r²SCAN ΔSCF gives an O atom (neighbours Zn at 1.95 Å (which has 4 O), Zn at 1.95 Å (4 O), Zn at 2.02 Å (4 O), Zn at 2.04 Å (4 O); 3.45 Å from the defect) at an O vacancy (charge 0; the missing O was bonded to 1 In, 1 Ga and 1 Zn; nearest metals Zn at 1.4 Å, Ga at 1.7 Å, In at 1.9 Å, Zn at 2.8 Å and Zn at 3.4 Å) in amorphous InGaZnO4 with a low mass density of 5.53 g cm⁻³ (remark: not checked against measurements; a learned potential made the glass) an O 1s core-level binding energy shift relative to the O average in the defect-free film of 0.03 eV.